Simulation summary

* amorphous In-Zn-O with In:Zn = 1:3, O atom (bonded to 1 In and 3 Zn; 3.34 Å from the defect) at interstitial H (charge -1; as a hydroxyl; nearest metals Zn at 2.5 Å, In at 2.5 Å, Zn at 2.6 Å, In at 2.7 Å and Zn at 2.7 Å): HSE06 on r²SCAN geometries (remark: such values missed their lab check; a learned potential made the glass; it may ionize in a larger cell; metals trap two of the electrons, and in HSE06 such forms are almost never as stable as charge +1) nuclear quadrupole coupling constant C_Q of ¹⁷O 3.47 MHz